HSE gives a Zr–vacancy defect pair (Zr$_{\mathrm{Hf}}$–V$_{\mathrm{O}}$) in ferroelectric orthorhombic hafnium oxide (charge -1, spin 1/2, on the O site with 4 Hf at a mean 2.18 Å, about C1 symmetry, nucleus: O with 3 Hf at 2.02 to 2.17 Å, 5.48 Å from the atom with the most spin) (remark: the electron may be partly the host's own) a p-projected spin magnetization within the atom's PAW sphere of 0.003 electrons.